First-principles data

A two-dimensional structure of ordered In$_{0.5}$Ga$_{0.5}$S (+3% in-plane uniaxial strain perpendicular to the shortest lattice vector) was studied in MACE-MPA-0 (machine-learned potential), where its E(ε) − E(0) equals 4.606 meV atom⁻¹ and its uniaxial stress (tension positive) equals 1.552 N/m.
zinc-blende InP in F-43m (+2% biaxial strain in the (001) plane) was studied in PBE, where its E(ε) − E(0) equals 5.340 meV atom⁻¹ and its average in-plane stress (tensile positive) equals 1.595 GPa.